Calculations on a defect pair of the N vacancy and a Be-for-Ga substitution (V_N–Be_Ga) in gallium nitride GaN (charge +1, spin 1/2, about C3v symmetry, nucleus: Ga with 4 N at 1.93 to 1.98 Å, 3.08 Å from the atom with the most spin, mean of 6 alike) with HSE (remark: this charge is never the stable one; rough, as it's sensitive to the k-mesh; the isotropic part lacks core polarization) yield a gallium-69 contact hyperfine constant of 24.3 MHz and a dipolar hyperfine coupling T(⁶⁹Ga) (A∥ = A_iso + 2T) of 1.41 MHz.